First-principles data

With HSE06 with spin-orbit coupling, we obtain for O2Pb (Pa-3) a difference between the direct and fundamental band gaps (HSE06+SOC) of 0.00 eV and a SOC-induced band gap narrowing (HSE06) of 0.60 eV.
Calculations on BiBO3 (P63) with HSE06 with spin-orbit coupling yield a difference between the direct and fundamental band gaps (HSE06+SOC) of 0.43 eV and a SOC-induced band gap narrowing (HSE06) of 0.59 eV.
Calculations on LuHf2Pt3Sn2Bi (I-4m2) with HSE06 with spin-orbit coupling yield a difference between the direct and fundamental band gaps (HSE06+SOC) of 0.00 eV and a SOC-induced band gap narrowing (HSE06) of 0.10 eV.
Calculations on GeLi2PbS4 (I-42m) with HSE06 with spin-orbit coupling yield a difference between the direct and fundamental band gaps (HSE06+SOC) of 0.06 eV and a SOC-induced band gap narrowing (HSE06) of 0.91 eV.